{"formula": "W15NiRu48", "sg": "Fmm2", "xc": "r2SCAN", "magnetic moment per atom [μ_B/atom]": 0.00}
{"formula": "Hg2SnSe4", "sg": "I-4", "xc": "r²SCAN+rVV10", "magnetic moment per atom [μ_B/atom]": 0.00}
{"formula": "Ca3PdN", "sg": "Pm-3m", "xc": "r2SCAN", "magnetic moment per atom [μ_B/atom]": 0.00}
{"formula": "LaLu3S6", "sg": "P2_1/m", "xc": "HSE06", "magnetic moment per atom [μ_B/atom]": 0.00}
{"formula": "Y15MoPt16P16", "sg": "Fmm2", "xc": "r2SCAN", "magnetic moment per atom [μ_B/atom]": 0.00}
{"formula": "CaTi7Co16Ge8", "sg": "Fm-3m", "xc": "r2SCAN", "magnetic moment per atom [μ_B/atom]": 0.44}
{"formula": "Tb2PbTe", "sg": "R-3m", "xc": "r2SCAN", "remark": "4f moments left out", "magnetic moment per atom [μ_B/atom]": 0.00}
{"formula": "C4H6ON2S2", "sg": "P-1", "xc": "r²SCAN+rVV10", "magnetic moment per atom [μ_B/atom]": 0.00}
{"formula": "Fe2Al", "sg": "C2/m", "xc": "r2SCAN", "magnetic moment per atom [μ_B/atom]": 1.66}
{"formula": "LiCa2Si3", "sg": "Pnnm", "xc": "r2SCAN", "magnetic moment per atom [μ_B/atom]": 0.00}
{"formula": "ilmenite-type ZnMnO3", "xc": "r²SCAN+U", "magnetic moment per atom [μ_B/atom]": 0.60}
{"formula": "Ti4O5", "sg": "I4/m", "xc": "PBEsol", "magnetic moment per atom [μ_B/atom]": 0.00}
{"formula": "Mg10TiSnO8(BO3)4", "sg": "C2/m", "xc": "HSE06", "magnetic moment per atom [μ_B/atom]": 0.00}
{"formula": "Pb2Mn3O8", "sg": "C2/m", "xc": "r²SCAN+U+rVV10", "magnetic moment per atom [μ_B/atom]": 0.69}
{"formula": "CdGa2Cl8", "sg": "Pc", "xc": "r²SCAN+rVV10", "magnetic moment per atom [μ_B/atom]": 0.00}
{"formula": "FeTa2S6", "sg": "P-31m", "xc": "r2SCAN", "remark": "the magnetic order is undecided", "magnetic moment per atom [μ_B/atom]": 0.00}
{"formula": "La2MgAl3", "sg": "R-3m", "xc": "r²SCAN+rVV10", "magnetic moment per atom [μ_B/atom]": 0.00}
{"formula": "Ag2HgGeSeS3", "sg": "Cm", "xc": "HSE06", "magnetic moment per atom [μ_B/atom]": 0.00}
{"formula": "Sr2MnTiO6", "sg": "Fm-3m", "xc": "r²SCAN+U", "magnetic moment per atom [μ_B/atom]": 0.00}
{"formula": "Rb2USi4O12", "sg": "P-1", "xc": "r²SCAN+rVV10", "magnetic moment per atom [μ_B/atom]": 0.00}
{"formula": "La3Al5O12", "sg": "Ia-3d", "xc": "HSE06", "magnetic moment per atom [μ_B/atom]": 0.00}
{"formula": "Th5PSe4", "sg": "C2/m", "xc": "r2SCAN", "magnetic moment per atom [μ_B/atom]": 0.00}
{"formula": "AgCuZnSnTe4", "sg": "I-4", "xc": "HSE06", "magnetic moment per atom [μ_B/atom]": 0.00}
{"formula": "HfZnAl", "sg": "Imma", "xc": "PBEsol", "magnetic moment per atom [μ_B/atom]": 0.00}
{"formula": "Hf2Zr2O", "sg": "Cmce", "xc": "r2SCAN", "magnetic moment per atom [μ_B/atom]": 0.00}
{"formula": "gamma-tristrontium tungstate", "xc": "HSE06", "magnetic moment per atom [μ_B/atom]": 0.00}
{"formula": "Sr17ScCu18P18", "sg": "P-3m1", "xc": "r2SCAN", "remark": "the magnetic order is undecided", "magnetic moment per atom [μ_B/atom]": 0.01}
{"formula": "LiLa8Hf15Ir16", "sg": "P-4m2", "xc": "PBEsol", "magnetic moment per atom [μ_B/atom]": 0.00}
{"formula": "BaIn2Bi", "sg": "Cmcm", "xc": "r²SCAN+rVV10", "magnetic moment per atom [μ_B/atom]": 0.00}
{"formula": "MnP-type cobalt monophosphide", "xc": "r²SCAN+rVV10", "magnetic moment per atom [μ_B/atom]": 0.14}
{"formula": "Au2Ge", "sg": "Cmmm", "xc": "r2SCAN", "magnetic moment per atom [μ_B/atom]": 0.00}
{"formula": "CoTe7Se8O32", "sg": "P1", "xc": "HSEsol", "remark": "the magnetic order is undecided", "magnetic moment per atom [μ_B/atom]": 0.10}